DFT results

Formula & Case & Theory & Remark & Result \\
\hline
CO adsorbed on bare cubic TaN(100), distorted & coverage 0.65 per nm², intact & vdW-DF2 & the thin slab distorts; the surface is metastable, as it has a lower form; at best metastable, as a reacted form is lower in r2SCAN+rVV10; a bond of the surface opens & shortest bond from adsorbate C to surface N 1.19 Å \\
C2H2 adsorbate on TiN(111) capped with a saturated NH layer in place of the next N layer & undissociated, 1.08 molecules/nm² & vdW-DF2 & an idealized termination & shortest bond from adsorbate C to surface N 1.42 Å \\
CH3C on the Hf/N-terminated (100) surface of HfN & - & rev-vdW-DF2 & the program warned about an electronic state & shortest bond from adsorbate C to surface N 1.50 Å; shortest bond from adsorbate C to surface Hf 2.27 Å; C-C bond length within the adsorbate 1.52 Å; longest C-H bond length within the adsorbate 1.12 Å \\
CF2 on NH2/H-terminated Si(100)-(2×1), one of each per dimer, with the NH2 groups all on one side of the dimer row & undissociated, 0.85 molecules/nm² & r2SCAN+rVV10 & at best metastable, as a reacted form is lower in r2SCAN+rVV10 & shortest bond from adsorbate C to surface N 1.55 Å; largest change in C-F bond length on adsorption 0.115 Å \\